Simulation summary

When Ge4Si7C (space group P3m1) (+1.5% biaxial strain in the (0001) plane) is calculated with r²SCAN+SOC, the computed band gap E_g is 0.00 eV.
We ran r2SCAN meta-GGA on La1 Na1 O6 Ti2 (space group P4/mmm, No. 123) (-2% biaxial strain in the (100) plane) and found that its computed band gap E_g is 2.38 eV.
We ran GW (G0W0 from HSE06) on ordered Ga0.5In0.5P0.5As0.5 (space group Pmm2, No. 25) and found that its computed band gap E_g is 1.34 eV.
When Au4 Mg3 Ta1 (space group P4/mmm, No. 123) (on the lattice of Mg3HfAu4) is calculated with BLYP, the computed band gap E_g is 0.00 eV.
We ran GLLB-SC on Bi3 Li4 Sb1 Sr4 (space group I4mm, No. 107) (+1.5% uniaxial strain along [100], other dimensions held) and found that its computed band gap E_g is 1.73 eV.
We ran HSE06 hybrid DFT on Ge1 Mn1 O4 (space group C2/m, No. 12) and found that its computed band gap E_g is 3.22 eV.
When MgCd2Zn2O5 (space group F222) is calculated with TPSS, the computed band gap E_g is 0.46 eV.
When Al2 O7 Ti2 (space group C2/c, No. 15) is calculated with r²SCAN+rVV10, the computed band gap E_g is 4.01 eV.
When Al2 Tl1 Zr1 (space group P4/mmm, No. 123) is calculated with HSE06 hybrid DFT, the computed band gap E_g is 0.00 eV.
We ran r²SCAN+rVV10 on SnClI (space group Pnma) and found that its computed band gap E_g is 2.72 eV.
As measured, VC0.5 (alloy, orthorhombic, Pbcn) at ambient pressure has a band gap of 0 eV (a metal, no gap). We ran DFT-LDA on C1 V2 (space group Pbcn, No. 60) (at 10 GPa) and found that its computed band gap E_g is 0.00 eV.
We ran r²SCAN+SOC on BaAgGa2 (space group Cmcm) and found that its computed band gap E_g is 0.00 eV.
In the lab, Se2 Si1 (phase not stated) shows a band gap of 2.4 eV. When Se2 Si1 (space group P-3m1, No. 164) is calculated with revM11, the computed band gap E_g is 5.45 eV.
When C5H4N2Se2 (space group P21/m) is calculated with vdW-DF3-opt2, the computed band gap E_g is 0.00 eV.
We ran r²SCANh on ordered CuSbSe0.75S0.25Te (space group Pm, No. 6) (-3% biaxial strain in the (001) plane) and found that its computed band gap E_g is 1.00 eV.
We ran r²SCAN+rVV10 on Cs3 I2 O1 Rb1 (space group Immm, No. 71) (-1% biaxial strain in the (001) plane) and found that its computed band gap E_g is 1.13 eV.
When C3H8ClNO4 (space group P21/c, No. 14) is calculated with HSE06+D3, the computed band gap E_g is 8.24 eV.
We ran DFT (PBEsol) on ordered Ta3W0.5Mo0.5 (space group I4/mmm, No. 139) (+1% biaxial strain in the (110) plane) and found that its computed band gap E_g is 0.00 eV.
When ordered Ba0.5Sr0.5PdRh2In4 (space group P2/m, No. 10) is calculated with HSE06 hybrid DFT, the computed band gap E_g is 0.00 eV.
When C5H7F2N5 (space group Pnma, No. 62) is calculated with sX-LDA, the computed band gap E_g is 4.15 eV.
We ran GLLB-SC on ordered In0.25Al0.75P (space group Amm2, No. 38) (-2% biaxial strain in the (100) plane) and found that its computed band gap E_g is 2.46 eV.
We ran HSE06+D3 on C7H16F3NO3S (space group P-1, No. 2) (at 1 GPa) and found that its computed band gap E_g is 8.13 eV.
We ran HSE06 hybrid DFT on Mn1 Pd8 (space group I4/mmm, No. 139) (-1.5% biaxial strain in the (110) plane) and found that its computed band gap E_g is 0.00 eV.
We ran RS-DDH on C3H3IN2O3 (space group P21/m) and found that its computed band gap E_g is 5.42 eV.